First-principles data

| Formula | Space group | Functional | net spin moment [μ_B/atom] |
|---|---|---|---|
| ordered BaSr1.5Ca0.5MgSi2O8 | P3m1, trigonal | r2SCAN | 0.00 |
| Zn2ScSbO6 | R3, rhombohedral | HSE06 | 0.00 |
| MnTaO4 | P-1, triclinic | r2SCAN | 0.00 |
| Mg3HgO4 | Pm-3m | r2SCAN+rVV10 | 0.00 |